First-principles data

## ordered Ta0.75Nb0.25As0.25P0.75 (space group Cm)
SOGGA results
E_f: -0.97 eV atom⁻¹

## BaCuZn (space group P-6m2)
DFT-r2SCAN results
E_f: -0.09 eV atom⁻¹

## Nb2PdTi3 (space group P4/mmm)
DFT-PBEsol results
E_f: -0.20 eV atom⁻¹

## BePb2S3 (space group Immm)
rVV10+SOC results
E_f: -0.44 eV atom⁻¹

## ZnCd3Zr4Bi4 (space group I4mm)
rev-vdW-DF2 results
remark: doubtful: it includes the strain energy of another functional's geometry
E_f: -0.27 eV atom⁻¹

## HgNaSbSe4 (space group I-4)
DFT-r2SCAN results
E_f: -0.41 eV atom⁻¹

## Al3RuTa2 (space group R-3m)
DFT-r2SCAN results
E_f: -0.49 eV atom⁻¹

## CaSe2Y (space group P4/mmm)
DFT-HSE06 results
remark: doubtful: it includes the strain energy of another functional's geometry
E_f: -2.07 eV atom⁻¹